First-principles data

alpha-Al2O3 (R-3c), vacancy of Al next to a vacancy of O, charge -1 by r²SCAN -> Bader charge of Al (one atom 2.9 Å from the defect's centre) 2.51 e, Bader charge of O (one atom 2.9 Å from the defect's centre) -1.67 e, Bader charge of O (mean over 2 atoms 3.0 Å from the defect's centre) -1.66 e, Bader charge of Al (one atom 3.0 Å from the defect's centre) 2.52 e, Bader charge of O (one atom 3.2 Å from the defect's centre) -1.68 e, Bader charge of O (one atom 3.4 Å from the defect's centre) -1.68 e